First-principles data

CCSD(T)//ωB97X-D3(BJ) run on the gas-phase dissociation InH2(NH2) → InH(NH2) + H (remark: not checked against measurements) finished: dissociation energy at 0 K = 3.07 eV
ωB97M-V//ωB97X-D3(BJ) run on gas-phase dissociation Ru(allyl)I(CO)2 → RuI(CO)2 + allyl (remark: not checked against measurements) finished: dissociation energy at 0 K = 2.46 eV
B2GP-PLYP-D3(BJ)//ωB97X-D3(BJ) run on gas-phase dissociation SiCl3(NHMe) → SiCl3 + NHMe (remark: not checked against measurements) finished: dissociation energy at 0 K = 4.41 eV
ωB97M-V//ωB97X-D3(BJ) run on gas-phase dissociation V(vinyl)Cl3 → VCl3 + C2H3 (remark: not checked against measurements; unsure, as CCSD(T) disagrees) finished: dissociation energy at 0 K = 1.97 eV